Simulation summary

Within DFT (r2SCAN), a neutral interstitial H atom (H_i) in LiBaInCl6 (space group P312) (27-atom cell) is found to have a net spin magnetic moment per cell of 1 Bohr magnetons and a maximum atom-resolved spin moment of 0.349 Bohr magnetons. Within r2SCAN+D3(BJ)-ATM, Br substituting for O (site 3 of 4) in La3AlO6 (space group Cmc21) (1 in 24) is found to have a net spin magnetic moment per cell of 1 Bohr magnetons and a maximum atom-resolved spin moment of 0.068 Bohr magnetons. Within vdW-DF-cx, F replacing O (F_O) (5-fold site) in Ba3NiGe2O8 (space group P-3m1) (1 in 16) is found to have a net spin magnetic moment per cell of 3 Bohr magnetons and a maximum atom-resolved spin moment of 1.342 Bohr magnetons. Within DFT (r2SCAN), Na replacing Sn (Na_Sn) in LiNbO3-type ZnSnO3 (space group R3c) (1 in 8) is found to have a net spin magnetic moment per cell of 3 Bohr magnetons and a maximum atom-resolved spin moment of 0.232 Bohr magnetons. As replacing S (As_S) (site 5 of 8) in MgCd4Zn3S8 (space group P3m1) (1 in 24) was studied in ωB97X (remark: doubtful: a missing or small moment may come from starting with too little spin, or none), where its net spin magnetic moment per cell equals 0.000 Bohr magnetons and its maximum atom-resolved spin moment equals 0.000 Bohr magnetons. Within r2SCAN+rVV10, the neutral I self-interstitial (I_i) in CaTlTeI (space group R3m) (28-atom cell) (remark: doubtful) is found to have a net spin magnetic moment per cell of 0.222 Bohr magnetons and a maximum atom-resolved spin moment of 0.068 Bohr magnetons. The neutral Mn self-interstitial (Mn_i) in Cs2MnCl4 (space group C2/m) (28-atom cell) was studied in DFT (r2SCAN), where its net spin magnetic moment per cell equals 3.002 Bohr magnetons and its maximum atom-resolved spin moment equals 4.458 Bohr magnetons. A neutral vacancy on the N sublattice (V_N) in willemite-II Si3N4 (space group I-43d) (28-atom cell) was studied in DFT (LDA), where its net spin magnetic moment per cell equals 1 Bohr magnetons and its maximum atom-resolved spin moment equals 0.188 Bohr magnetons. Co replacing Fe (Co_Fe) in FeGa3 (space group P4_2/mnm) (1 in 8) was studied in optPBE-vdW (remark: doubtful: the moment doesn't fit the electron count, so bands are partly filled on this k-mesh), where its net spin magnetic moment per cell equals 0.851 Bohr magnetons and its maximum atom-resolved spin moment equals 0.345 Bohr magnetons. Cr replacing Nb (Cr_Nb) in NbAs2 (space group C2/m) (16.7% Cr) was studied in AM05 (remark: doubtful: the moment doesn't fit the electron count, so bands are partly filled on this k-mesh), where its net spin magnetic moment per cell equals 0.547 Bohr magnetons and its maximum atom-resolved spin moment equals 0.859 Bohr magnetons. Within r2SCAN+rVV10, a neutral interstitial H atom (H_i) in BaCoO2 (space group P3_121) (36-atom cell) is found to have a net spin magnetic moment per cell of 26 Bohr magnetons and a maximum atom-resolved spin moment of 2.532 Bohr magnetons. Within DFT (r2SCAN), As replacing Ge (As_Ge) in LiNbO3-type ZnGeO3 (space group R3c) (1 in 8) is found to have a net spin magnetic moment per cell of 0.926 Bohr magnetons and a maximum atom-resolved spin moment of 0.193 Bohr magnetons. Cu replacing Cd (Cu_Cd) in Mg2Cd2Se3Te (space group C2) (12.5% Cu) was studied in DFT (r2SCAN), where its net spin magnetic moment per cell equals 1 Bohr magnetons and its maximum atom-resolved spin moment equals 0.348 Bohr magnetons. A neutral vacancy on the C sublattice (V_C) in Y2CI2 (space group P-3m1) (45-atom cell) was studied in rVV10 (remark: doubtful), where its net spin magnetic moment per cell equals 0.485 Bohr magnetons and its maximum atom-resolved spin moment equals 0.015 Bohr magnetons. A neutral vacancy on the Ga sublattice (V_Ga) (site 1 of 3) in Ga3AlP2As2 (space group Pm) (32-atom cell) was studied in DFT (r2SCAN) (remark: doubtful: the moment doesn't fit the electron count, so bands are partly filled on this k-mesh), where its net spin magnetic moment per cell equals 1.889 Bohr magnetons and its maximum atom-resolved spin moment equals 0.294 Bohr magnetons. Within TASK, a neutral H vacancy (site 2 of 2) in RbSiH3 (space group P21/m) (30-atom cell) is found to have a net spin magnetic moment per cell of 0.998 Bohr magnetons and a maximum atom-resolved spin moment of 0.208 Bohr magnetons. Within LAK, a neutral vacancy on the Mn sublattice (V_Mn) in CaMg2MnSe4 (space group Fmmm) (32-atom cell) is found to have a net spin magnetic moment per cell of 3 Bohr magnetons and a maximum atom-resolved spin moment of 4.428 Bohr magnetons. Within mBJ, Ir replacing Si (Ir_Si) in cubic perovskite SrSiO3 (25% Ir) is found to have a net spin magnetic moment per cell of 1 Bohr magnetons and a maximum atom-resolved spin moment of 0.582 Bohr magnetons. Ag substituting for Mg in wolframite-type MgWO4 (space group P2/c) (1 in 4) was studied in LDA+U (remark: doubtful: the moment doesn't fit the electron count, so bands are partly filled on this k-mesh), where its net spin magnetic moment per cell equals 0.724 Bohr magnetons and its maximum atom-resolved spin moment equals 0.305 Bohr magnetons. W replacing Al (W_Al) in AlSb (space group F-43m) (1 in 27) was studied in DFT (LDA) (remark: doubtful), where its net spin magnetic moment per cell equals 0.239 Bohr magnetons and its maximum atom-resolved spin moment equals 0.171 Bohr magnetons. Within MGGAC, Pb replacing Ag (Pb_Ag) in RbKAg2Te2 (space group P-3m1) (1 in 8) is found to have a net spin magnetic moment per cell of 1 Bohr magnetons and a maximum atom-resolved spin moment of 0.300 Bohr magnetons. A neutral vacancy on the N sublattice (V_N) in C3N (space group Cmmm) (32-atom cell) was studied in r2SCAN+D4, where its net spin magnetic moment per cell equals 3 Bohr magnetons. Within DFT-PBEsol, Fe replacing Co (Fe_Co) in Ru6CoCuAl8 (space group P4/mmm) (1 in 4) (remark: doubtful) is found to have a net spin magnetic moment per cell of 3.571 Bohr magnetons. Zn replacing Si (Zn_Si) (site 2 of 3) in La2VPt3Si4 (space group P-4m2) (1 in 16) was studied in hybrid DFT (HSE06) (remark: doubtful), where its net spin magnetic moment per cell equals 10.51 Bohr magnetons.